Computed values

When Y₂Co₂B₂C in C2/m is calculated with DFT (r2SCAN), the ⟨V_Bader⟩(Y) is 14.2 Å³, the ⟨V_Bader⟩(Co) is 12.1 Å³, the ⟨V_Bader⟩(B) is 13.5 Å³ and the ⟨V_Bader⟩(C) is 12.1 Å³.
We ran DFT (r2SCAN) on RhPtZn in Pm and found that its ⟨V_Bader⟩(Rh) is 15.1 Å³, its ⟨V_Bader⟩(Pt) is 16.8 Å³ and its ⟨V_Bader⟩(Zn) is 10.3 Å³.
We ran DFT (r2SCAN) on TiSn₃O₈ in Immm and found that its ⟨V_Bader⟩(Ti) is 7.0 Å³, its ⟨V_Bader⟩(Sn) is 9.8 Å³ and its ⟨V_Bader⟩(O) is 13.0 Å³.
We ran DFT (r2SCAN) on ScFeIn₂ in Cmcm and found that its ⟨V_Bader⟩(Sc) is 13.2 Å³, its ⟨V_Bader⟩(Fe) is 18.1 Å³ and its ⟨V_Bader⟩(In) is 24.5 Å³.